DFT results

When Al2GaF9 in P-3m1 is calculated with DFT-r2SCAN (remark: doubtful: it includes the strain energy of another functional's geometry), the mixing enthalpy with respect to Pm-3m AlF3 and Pm-3m GaF3 is 4.581 meV/atom.